Simulation summary

crystal & system & functional & remark & quadrupole coupling C_Q of ¹⁷O [MHz] & field-gradient asymmetry η \\
\hline
amorphous InGaZnO4 of low density (5.24 g/cm³) & O atom (bonded to 3 In and 1 Zn; 3.45 Å from the defect) at interstitial H (charge -1; as a hydroxyl; nearest metals Ga at 2.6 Å, In at 2.7 Å, In at 2.7 Å, In at 2.9 Å and Zn at 3.0 Å) & r²SCAN & such values missed their lab check; a learned potential made the glass; metals trap two of the electrons, and in HSE06 such forms are almost never as stable as charge +1; includes a lasting rearrangement of the glass & -3.06 & 0.78 \\